| crystal | system | method | remark | quadrupole coupling C_Q of ⁶⁷Zn [MHz] |
|---|---|---|---|---|
| low-density non-crystalline InGaZnO4 (mass density 5.53 g/cm³) | Zn atom (bonded to 5 O at 1.88 to 2.47 Å), pristine, quenched model 3 | LAK on r2SCAN geometries | such values missed their lab check; a learned potential made the glass | 21.8 |